volume diffusion of Hf in fcc Cu / r²SCAN (remark: this method missed its lab check) / migration barrier of the pair of substitutional Hf and a vacancy on Cu sites 0.69 eV
Hf migration along the Ti-terminated Cu(111)/TiN(111) coincidence interface, commensurate 4:3 interface supercell, rotated 30°, TiN strained -2.4%/-2.4% / r²SCAN (remark: this method missed its lab check; an idealized interface) / migration barrier of the pair of substitutional Hf and a vacancy on Cu sites (along [-101]) 0.77 eV / migration barrier of the pair of substitutional Hf and a vacancy on Cu sites (along [1-21]) 0.77 eV